Simulation summary

Fe3Ga (Pm-3n) by r2SCAN → volumetric mass density 7.99 g/cc, energy above the lowest-energy combination of other phases 72 meV/atom, cohesive energy (E_coh) 4.26 eV per atom, density of states at the Fermi energy 0.54 per eV per atom